Computed values

r2SCAN+rVV10 predicts that a Cd4BeTe5(132) slab [I-4] has an E_vac − E_CBM (semilocal DFT) of 3.97 eV and an ionization potential (semilocal DFT) of 5.53 eV.
DFT (LDA) predicts that CaCu9Ga2 [I4_1/amd] (compare: mixture) has a volume V calculated within the local density approximation (LDA) of 13.02 Å³ per atom and an E_f (LDA) of -0.129 eV atom⁻¹.
DFT-r2SCAN predicts that delafossite LaCuO2 [R-3m] has a theoretical band gap of 2.74 eV.
DFT-r2SCAN gives Hf4ZrN6 [Cmcm] a total magnetic moment per atom of 0.00 μ_B/atom.